Calculations on the (211) intermetallic Zr₂CoRu surface (Fm3̄m, cubic) with r2SCAN yield a surface energy per unit area of 2.21 J m⁻².

With r2SCAN+rVV10, we obtain for the (001) surface of AgBi₄S₇ (silver bismuth sulfide) (Cm, monoclinic) a surface energy per unit area of 0.29 J m⁻².

Calculations on the (001) surface of HfTa₂C₃ (hafnium tantalum carbide) (P4/nmm, tetragonal) with r2SCAN yield a surface energy per unit area of 1.71 J m⁻².

Calculations on the (102̄) Ca₂MgScAlSiO₈ surface (P2₁/m, monoclinic) with r2SCAN yield a surface energy per unit area of 1.46 J m⁻².